Simulation summary

[PBE] PtHf2S5Se, 2D form (remark: doubtful): ionization potential = 5.94 eV
[MACE-MPA-0 (machine-learned potential)] LiMg7 [P-6m2]: volume = 22.4 Å³/atom
[MS2] Pt2Co3Fe5 [P4/mmm], (001) biaxial strain, ε = -3%: density of states within about 0.2 eV of the Fermi level = 0.534 states/eV per atom, spin polarisation near the Fermi level = -43.52 %, largest spin moment on one atom = 3.014 μB
[SevenNet-l3i5 (machine-learned potential)] AlScYN3 [P21] (remark: without LO-TO splitting): highest zone-center phonon = 691 cm-1